Computed values

At the DD-PBE0 on HSE06 geometries level, the F-Al pair (Fᵢ–Al_Ga) in InGaZnO₄ (IGZO) in P2/m, no. 10 (Ga and Zn ordered in rows, charge 0, spin 1/2, about C1 symmetry, nucleus: Ga with 4 O at 1.83 to 1.87 Å, 1.83 Å from the atom with the most spin) (remark: the isotropic part lacks core polarization) shows a ⁶⁹Ga isotropic hyperfine coupling of -85.9 MHz and an anisotropic part (A∥ − a_iso)/2 of the ⁶⁹Ga hyperfine interaction of -1.20 MHz.
According to r²SCAN on HSE06 geometries, the vacancy-B pair (V_Ga–B_Ga) in wurtzite gallium nitride in P6₃mc, no. 186 (charge -2, spin 1/2, about C1 symmetry, nucleus: Ga with 4 N at 1.92 to 2.00 Å, 3.26 Å from the atom with the most spin) (remark: the isotropic part lacks core polarization; in a test radical the isotropic part was over 25% off the all-electron value) has a ⁶⁹Ga isotropic hyperfine coupling of -6.44 MHz and an anisotropic part (A∥ − a_iso)/2 of the ⁶⁹Ga hyperfine interaction of 0.59 MHz.
At the r²SCAN on HSE06 geometries level, the O-O pair (Oᵢ–Oᵢ) in monoclinic gallium oxide (charge +1, spin 1/2, about C1 symmetry, nucleus: Ga with 6 O at 1.91 to 2.04 Å, 2.02 Å from the atom with the most spin) (remark: this charge is never the stable one; the isotropic part lacks core polarization; in a test radical the isotropic part was over 25% off the all-electron value) shows a ⁶⁹Ga isotropic hyperfine coupling of -49.1 MHz and an anisotropic part (A∥ − a_iso)/2 of the ⁶⁹Ga hyperfine interaction of 1.76 MHz.